crystal, system, method, E_bind (positive if bound) for Fermi energy at the valence band edge [eV], E_bind (positive if bound) for Fermi energy at mid-gap [eV], E_bind (positive if bound) for Fermi energy at the conduction band edge [eV], E_bind (positive if bound) for neutral pair from neutral constituents [eV]
zircon-type HfSiO4, Y_Hf–H_i, HSE06 hybrid DFT, 0.23, 0.50, -0.26, 6.29